Calculated properties

the BiSc2N3 (010) surface (space group Immm, #71) (4.8 Å thick) was studied in hybrid DFT (HSE06), where its valence band maximum below the vacuum level equals 4.15 eV. the MnAl12 (001) surface (space group Im-3, #204) (11.1 Å thick) was studied in WC (remark: doubtful: it includes the strain energy of another functional's geometry), where its specific surface energy equals 1.29 J m⁻². Within DFT-PBEsol, the silicon (110) surface (space group C2/m, #12) (6.5 Å thick hydrogen-passivated film) is found to have a calculated minimum direct band gap of 2.276 eV. Experimentally, bulk Si (diamond, Fd-3m) has a smallest direct gap of 3.3 eV (300 K). A P-on-Te substitution (PTe) (site 3 of 3) in Ga4Te3Se (space group P-3m1, #164) (site fraction 1/18) was studied in PBE+D3(BJ), where its substitution energy equals 0.60 eV.